First-principles data

Q: What does r2SCAN give for Pd3Sr3Si (space group P-1, no. 2)?
A: The a-axis lattice constant is 4.368 Å, the b-axis lattice constant is 6.155 Å and the lattice constant c is 14.54 Å.

Q: What does PET-MAD-S 1.6 (machine-learned potential) give for Hg2Cd3S3Se2 (space group C2, no. 5)?
A: The bulk modulus is 53 GPa.

Q: What does PBEsol give for the (001) surface of Ni2Co6Fe (space group Immm, no. 71) (10.5 Å thick film)?
A: The net magnetic moment μ is 1.55 Bohr magnetons per atom.

Task: estimate the PBEsol result for V_As^× (site 2 of 5) in GaIn6N2As5 (space group R3m, no. 160) (vs. pure elements, 42 atoms/cell).
Answer: defect formation enthalpy ΔHf 1.30 eV

Q: What does r2SCAN give for P_Sn (site 5 of 5) in Sn5Ge3Si4 (space group Pm, no. 6) (1 out of 10)?
A: The a-axis lattice constant is 7.325 Å, the b-axis lattice constant is 4.169 Å, the lattice constant c is 10.18 Å, the avg. dopant–NN distance (4 neighbors) is 2.524 Å and the relative change in volume per atom is -2.151 %.

Q: What does PBEsol give for Zr7Hf2 (space group P-62m, no. 189)?
A: The average volume per atom is 22.2 Å³ per atom.

Q: What does optB88-vdW give for Y_La in a sheet of LaFI2 (1 out of 9)?
A: The ionization potential is 6.45 eV.

Task: estimate the PBEsol result for a (11-20) film of Ba2AgSi (about 9 Å thick (on the ordered crystal's own axes), with Cu for the outermost Ag).
Answer: mean NN distance 2.786 Å, vertical distance between the top and bottom atoms 6.841 Å and distance from a substituent to the closest unsubstituted atom of the slab 2.347 Å

Q: What does vdW-DF2 give for Ca4PbTe5 (space group I4/mmm) (remark: doubtful: it includes the strain energy of another functional's geometry)?
A: The heat of formation is -1.47 eV/atom.

Task: estimate the r²SCAN+SOC result for DyBiV2O8 (space group I-4m2).
Answer: largest atomic spin magnetic moment 4.807 Bohr magnetons and maximum absolute site-resolved orbital moment m_orb 0.455 Bohr magnetons

Task: estimate the PBEsol result for W_Sc in NbScC2 (space group P6_3/mmc, no. 194) (1 out of 8).
Answer: substitutional energy 0.45 eV

Q: What does MS2 give for In_Al in Sn4Al2Sr3 (space group C2/m, no. 12) (1 out of 6) (remark: doubtful: it includes the strain energy of another functional's geometry)?
A: The substitutional energy is -0.05 eV.